Relaxed structures from a DFT study of Ir(Me-amd)(CO)2 adsorbed on Ir(111) precovered with 6.2 CH3 per nm²

They can include metastable forms and reference structures, such as a clean host or a free molecule. Learned potentials proposed many of the starting structures, and made any amorphous part.

A slab (C16H39Ir151N2O2), relaxed in rev-vdW-DF2 with the first 100 atoms held:
210
Lattice="13.643 0 0 -6.8215 11.8152 0 0 0 30" pbc="T T F"
Ir 1.364 0.788 6
Ir 4.093 0.788 6
Ir 6.821 0.788 6
Ir 9.55 0.788 6
Ir 12.279 0.788 6
Ir 0 3.151 6
Ir 2.729 3.151 6
Ir 5.457 3.151 6
Ir 8.186 3.151 6
Ir 10.914 3.151 6
Ir -1.364 5.514 6
Ir 1.364 5.514 6
Ir 4.093 5.514 6
Ir 6.822 5.514 6
Ir 9.55 5.514 6
Ir -2.729 7.877 6
Ir 0 7.877 6
Ir 2.729 7.877 6
Ir 5.457 7.877 6
Ir 8.186 7.877 6
Ir -4.093 10.24 6
Ir -1.364 10.24 6
Ir 1.364 10.24 6
Ir 4.093 10.24 6
Ir 6.822 10.24 6
Ir 0 0 8.228
Ir 2.729 0 8.228
Ir 5.457 0 8.228
Ir 8.186 0 8.228
Ir 10.914 0 8.228
Ir -1.364 2.363 8.228
Ir 1.364 2.363 8.228
Ir 4.093 2.363 8.228
Ir 6.822 2.363 8.228
Ir 9.55 2.363 8.228
Ir -2.729 4.726 8.228
Ir 0 4.726 8.228
Ir 2.729 4.726 8.228
Ir 5.457 4.726 8.228
Ir 8.186 4.726 8.228
Ir -4.093 7.089 8.228
Ir -1.364 7.089 8.228
Ir 1.364 7.089 8.228
Ir 4.093 7.089 8.228
Ir 6.821 7.089 8.228
Ir -5.457 9.452 8.228
Ir -2.729 9.452 8.228
Ir 0 9.452 8.228
Ir 2.729 9.452 8.228
Ir 5.457 9.452 8.228
Ir 0 1.575 10.456
Ir 2.729 1.575 10.456
Ir 5.457 1.575 10.456
Ir 8.186 1.575 10.456
Ir 10.914 1.575 10.456
Ir -1.364 3.938 10.456
Ir 1.364 3.938 10.456
Ir 4.093 3.938 10.456
Ir 6.822 3.938 10.456
Ir 9.55 3.938 10.456
Ir -2.729 6.301 10.456
Ir 0 6.301 10.456
Ir 2.729 6.301 10.456
Ir 5.457 6.301 10.456
Ir 8.186 6.301 10.456
Ir -4.093 8.665 10.456
Ir -1.364 8.665 10.456
Ir 1.364 8.665 10.456
Ir 4.093 8.665 10.456
Ir 6.821 8.665 10.456
Ir -5.457 11.027 10.456
Ir -2.729 11.027 10.456
Ir 0 11.027 10.456
Ir 2.729 11.027 10.456
Ir 5.457 11.027 10.456
Ir 1.364 0.788 12.684
Ir 4.093 0.788 12.684
Ir 6.821 0.788 12.684
Ir 9.55 0.788 12.684
Ir 12.279 0.788 12.684
Ir 0 3.151 12.684
Ir 2.729 3.151 12.684
Ir 5.457 3.151 12.684
Ir 8.186 3.151 12.684
Ir 10.914 3.151 12.684
Ir -1.364 5.514 12.684
Ir 1.364 5.514 12.684
Ir 4.093 5.514 12.684
Ir 6.822 5.514 12.684
Ir 9.55 5.514 12.684
Ir -2.729 7.877 12.684
Ir 0 7.877 12.684
Ir 2.729 7.877 12.684
Ir 5.457 7.877 12.684
Ir 8.186 7.877 12.684
Ir -4.093 10.24 12.684
Ir -1.364 10.24 12.684
Ir 1.364 10.24 12.684
Ir 4.093 10.24 12.684
Ir 6.822 10.24 12.684
Ir 2.725 0.013 14.905
Ir 10.92 0.005 14.931
Ir 1.371 2.368 14.931
Ir 4.079 2.359 14.904
Ir 6.818 2.376 14.907
Ir 9.557 2.354 14.907
Ir 12.27 2.354 14.904
Ir -2.732 4.738 14.906
Ir 0.008 4.716 14.907
Ir 2.72 4.717 14.905
Ir 5.463 4.73 14.931
Ir 8.172 4.721 14.904
Ir -4.087 7.091 14.929
Ir -1.378 7.084 14.904
Ir 1.361 7.102 14.907
Ir 4.1 7.079 14.906
Ir 6.812 7.08 14.904
Ir -5.45 9.443 14.904
Ir -2.736 9.443 14.902
Ir 2.715 9.448 14.905
Ir 0.007 9.457 14.931
Ir 5.453 9.464 14.906
Ir -1.355 11.806 14.904
Ir 1.356 11.806 14.905
Ir 6.808 11.811 14.902
Ir 5.447 1.583 17.049
Ir 4.082 8.671 17.05
Ir 6.817 8.652 17.05
Ir -5.469 11.034 17.047
Ir -2.729 11.018 17.046
Ir -0.012 1.571 17.064
Ir 8.181 1.564 17.051
Ir -1.369 3.929 17.05
Ir 4.081 3.933 17.065
Ir 9.539 3.945 17.05
Ir -0.012 6.307 17.05
Ir 2.723 6.29 17.05
Ir 8.174 6.297 17.065
Ir -1.373 8.659 17.063
Ir 2.716 11.023 17.065
Ir 2.734 1.558 17.213
Ir 10.903 1.591 17.214
Ir 6.827 3.924 17.216
Ir 1.353 3.954 17.216
Ir -2.726 6.287 17.216
Ir 5.445 6.317 17.213
Ir 1.371 8.648 17.217
Ir -4.101 8.682 17.191
Ir -0.012 11.043 17.219
Ir 5.463 11.012 17.206
C 2.843 1.32 19.317
C 10.777 1.792 19.323
C 6.941 3.715 19.325
C 1.223 4.146 19.326
C -2.627 6.099 19.327
C 5.305 6.532 19.319
C 1.493 8.43 19.325
C -4.212 8.943 19.285
C 5.602 10.799 19.308
C -0.161 11.238 19.327
H -4.72 9.883 19.549
H 3.387 0.4 19.581
H 6.156 0.362 19.602
H 10.222 2.7 19.603
H 7.489 2.802 19.603
H 0.696 5.07 19.607
H -2.122 5.166 19.617
H 4.759 7.448 19.59
H 2.013 7.5 19.6
H 6.188 9.909 19.584
H 10.261 0.914 19.736
H 1.821 1.254 19.718
H 11.794 1.855 19.737
H 0.674 3.284 19.73
H 5.92 3.655 19.73
H 2.238 4.173 19.747
H 4.775 5.663 19.733
H 9.994 6.093 19.733
H 6.319 6.587 19.738
H -2.068 6.952 19.737
H 8.861 8.109 19.721
H 0.473 8.403 19.735
H -3.194 8.959 19.7
H 2.043 9.281 19.749
H -0.739 10.389 19.723
H 4.59 10.706 19.728
H 6.099 11.689 19.719
H 3.364 2.184 19.752
H 7.457 4.586 19.752
H 0.849 11.234 19.761
H 13.153 0.424 21.966
H 1.041 1.322 22.042
H -2.804 7.926 22.068
H -2.39 11.668 22.063
O 4.531 8.999 22.224
H -1.987 9.499 22.22
H 3.157 1.066 22.339
C 5.689 8.979 22.276
N -5.643 11.036 22.276
C 7.594 7.156 22.444
Ir 7.54 9.004 22.353
N -4.092 9.525 22.422
C -4.328 10.838 22.449
C 0.485 0.471 22.47
O 7.68 6 22.498
C 3.528 0.081 22.645
C -2.815 8.884 22.608
H 0.299 0.684 23.539
H 3.822 0.135 23.706
H -2.612 8.67 23.674

A slab (C16H39Ir151N2O2), relaxed in rev-vdW-DF2 with the first 100 atoms held:
210
Lattice="13.643 0 0 -6.8215 11.8152 0 0 0 30" pbc="T T F"
Ir 1.364 0.788 6
Ir 4.093 0.788 6
Ir 6.821 0.788 6
Ir 9.55 0.788 6
Ir 12.279 0.788 6
Ir 0 3.151 6
Ir 2.729 3.151 6
Ir 5.457 3.151 6
Ir 8.186 3.151 6
Ir 10.914 3.151 6
Ir -1.364 5.514 6
Ir 1.364 5.514 6
Ir 4.093 5.514 6
Ir 6.822 5.514 6
Ir 9.55 5.514 6
Ir -2.729 7.877 6
Ir 0 7.877 6
Ir 2.729 7.877 6
Ir 5.457 7.877 6
Ir 8.186 7.877 6
Ir -4.093 10.24 6
Ir -1.364 10.24 6
Ir 1.364 10.24 6
Ir 4.093 10.24 6
Ir 6.822 10.24 6
Ir 0 0 8.228
Ir 2.729 0 8.228
Ir 5.457 0 8.228
Ir 8.186 0 8.228
Ir 10.914 0 8.228
Ir -1.364 2.363 8.228
Ir 1.364 2.363 8.228
Ir 4.093 2.363 8.228
Ir 6.822 2.363 8.228
Ir 9.55 2.363 8.228
Ir -2.729 4.726 8.228
Ir 0 4.726 8.228
Ir 2.729 4.726 8.228
Ir 5.457 4.726 8.228
Ir 8.186 4.726 8.228
Ir -4.093 7.089 8.228
Ir -1.364 7.089 8.228
Ir 1.364 7.089 8.228
Ir 4.093 7.089 8.228
Ir 6.821 7.089 8.228
Ir -5.457 9.452 8.228
Ir -2.729 9.452 8.228
Ir 0 9.452 8.228
Ir 2.729 9.452 8.228
Ir 5.457 9.452 8.228
Ir 0 1.575 10.456
Ir 2.729 1.575 10.456
Ir 5.457 1.575 10.456
Ir 8.186 1.575 10.456
Ir 10.914 1.575 10.456
Ir -1.364 3.938 10.456
Ir 1.364 3.938 10.456
Ir 4.093 3.938 10.456
Ir 6.822 3.938 10.456
Ir 9.55 3.938 10.456
Ir -2.729 6.301 10.456
Ir 0 6.301 10.456
Ir 2.729 6.301 10.456
Ir 5.457 6.301 10.456
Ir 8.186 6.301 10.456
Ir -4.093 8.665 10.456
Ir -1.364 8.665 10.456
Ir 1.364 8.665 10.456
Ir 4.093 8.665 10.456
Ir 6.821 8.665 10.456
Ir -5.457 11.027 10.456
Ir -2.729 11.027 10.456
Ir 0 11.027 10.456
Ir 2.729 11.027 10.456
Ir 5.457 11.027 10.456
Ir 1.364 0.788 12.684
Ir 4.093 0.788 12.684
Ir 6.821 0.788 12.684
Ir 9.55 0.788 12.684
Ir 12.279 0.788 12.684
Ir 0 3.151 12.684
Ir 2.729 3.151 12.684
Ir 5.457 3.151 12.684
Ir 8.186 3.151 12.684
Ir 10.914 3.151 12.684
Ir -1.364 5.514 12.684
Ir 1.364 5.514 12.684
Ir 4.093 5.514 12.684
Ir 6.822 5.514 12.684
Ir 9.55 5.514 12.684
Ir -2.729 7.877 12.684
Ir 0 7.877 12.684
Ir 2.729 7.877 12.684
Ir 5.457 7.877 12.684
Ir 8.186 7.877 12.684
Ir -4.093 10.24 12.684
Ir -1.364 10.24 12.684
Ir 1.364 10.24 12.684
Ir 4.093 10.24 12.684
Ir 6.822 10.24 12.684
Ir 2.744 0.008 14.931
Ir 8.17 0.008 14.93
Ir -1.366 2.383 14.898
Ir 1.38 2.361 14.896
Ir 6.813 2.351 14.922
Ir 9.535 2.36 14.898
Ir -2.717 4.734 14.926
Ir -0.018 4.736 14.924
Ir 2.747 4.715 14.902
Ir 5.461 4.73 14.909
Ir 8.178 4.724 14.897
Ir -1.366 7.07 14.922
Ir 1.355 7.08 14.9
Ir 4.106 7.095 14.91
Ir 6.813 7.103 14.917
Ir 9.552 7.076 14.906
Ir 2.744 9.447 14.894
Ir 8.172 9.447 14.896
Ir -2.729 9.46 14.894
Ir -0.001 9.464 14.891
Ir -1.365 11.81 14.93
Ir 4.099 11.807 14.892
Ir 6.814 11.807 14.893
Ir 4.086 2.37 14.951
Ir 5.459 9.45 14.952
Ir -0.004 1.58 17.026
Ir 10.91 1.582 17.026
Ir 1.341 3.938 17.039
Ir 2.725 6.306 17.035
Ir -4.093 8.668 17.028
Ir -1.362 8.66 17.033
Ir 1.373 8.668 17.025
Ir -5.475 11.021 17.037
Ir 2.742 11.019 17.033
Ir 5.462 1.541 17.081
Ir 6.842 3.909 17.111
Ir 9.535 3.953 17.056
Ir 8.179 6.287 17.057
Ir 2.687 1.561 17.202
Ir 8.208 1.575 17.208
Ir -1.368 3.913 17.212
Ir -2.746 6.323 17.196
Ir 0.026 6.328 17.204
Ir 5.479 6.311 17.152
Ir 4.067 8.647 17.185
Ir 6.856 8.662 17.2
Ir -2.744 10.994 17.205
Ir 0.009 10.997 17.209
Ir 5.449 11.072 17.197
Ir 4.061 3.941 17.299
C 3.673 4.375 19.164
C 8.662 1.495 19.278
C 2.31 1.567 19.294
C -1.304 3.579 19.307
Ir 5.73 4.617 19.349
C 0.366 6.606 19.282
C -2.946 6.655 19.277
C 3.746 8.54 19.275
C 7.246 8.686 19.285
C -2.94 10.697 19.298
C 0.162 10.672 19.3
C 5.385 11.477 19.285
H 9.078 0.516 19.548
H 11.488 0.459 19.529
H 0.792 7.597 19.507
H 3.178 7.637 19.541
H 8.28 8.391 19.518
H 1.8 0.64 19.589
H 9.391 2.265 19.557
H 1.687 2.422 19.58
H -0.852 2.607 19.554
H 1.058 5.837 19.648
H 9.641 6.766 19.555
H -2.409 7.567 19.578
H 3.187 9.421 19.624
H -2.444 9.768 19.607
H -0.378 9.764 19.597
H -3.999 10.632 19.582
H 1.212 10.56 19.598
H 6.377 11.795 19.64
H 11.317 3.594 19.713
H 6.566 7.96 19.745
H 7.072 9.69 19.689
H 3.272 1.628 19.818
H 7.73 1.65 19.833
H -0.704 4.372 19.772
H 9.147 4.385 19.759
H -2.52 5.789 19.798
H -0.596 6.52 19.797
H 4.725 8.501 19.764
H 5.082 10.56 19.803
H -2.473 11.546 19.811
H -0.273 11.54 19.813
O 2.827 4.492 19.993
N 7.418 5.385 20.343
C 5.72 3.074 20.381
C 8.615 4.648 20.687
O 5.609 2.093 20.992
N 5.442 6.001 21.014
H 8.383 3.713 21.23
H 9.289 5.256 21.31
C 6.727 6.055 21.291
H 3.421 6.248 21.44
C 4.394 6.517 21.866
H 4.44 7.616 21.946
H 8.361 7.062 22.247
C 7.339 6.733 22.473
H 6.742 7.608 22.762
H 4.45 6.084 22.88
H 7.379 6.05 23.338
